Task: estimate the one-shot HSE06 on r2SCAN+rVV10 orbitals and geometries result for a free-standing (001) film of 6 cation layers cut from antipolar orthorhombic (Pbca) ZrO2 (indexed on a 10.1 × 5.3 × 5.1 Å cell, bare, doped with 2 La for Zr and 1 O vacancy per 53 Å² cell, dopants in the outermost cation layer) (remark: not checked against measurements).
Answer: La solution energy with hexagonal La₂O₃ as reactant and monoclinic ZrO₂ as product -0.786 eV per La

Q: What does r2SCAN+rVV10 give for a free-standing (001) slab of polar orthorhombic (Pca21) Hf₀.₅Zr₀.₅O₂ with 6 cation layers (polar axis c, Hf and Zr in alternate planes, 1×2 cell, with 2 × (OH⁻ added on the positive face and H⁺ added on the negative face), doped with 2 La for Hf and 1 O vacancy per 53 Å² cell, dopants in the middle layers) (remark: not checked against measurements; includes a rearrangement of a face)?
A: The La solution energy with hexagonal La₂O₃ as reactant and monoclinic HfO₂ as product is 0.177 eV per La.

Task: estimate the r2SCAN on r2SCAN+rVV10 geometries result for a free-standing (0001) film of 7 cation layers cut from wurtzite (P63mc) AlN (2×2 cell, with 3 × (OH⁻ added on the positive face and H⁺ added on the negative face), doped with 1 La for Al per 33 Å² cell, dopants in the outermost cation layer at the polarization's positive face) (remark: not checked against measurements; includes a lasting rearrangement of the host).
Answer: solution energy (taking up rock-salt LaN and giving off wurtzite AlN) -1.806 eV per La